Calculated properties

A Si atom (bonded to 3 O at 1.61 to 1.65 Å and 1 Si at 2.35 Å; 1.1 Å into the amorphous SiO2 from the interface) in a stack of model 2 of the SiO2/Si(110) interface was studied in HSE06 ΔSCF (remark: atoms' shifts narrowly missed their lab check; one small model of the interface; the frozen core made Si's shifts 12% too large in test molecules; includes this model's interface dipole), where its Si 2p chemical shift from the average binding energy in the bulk-like region of the elemental Si equals 2.57 eV.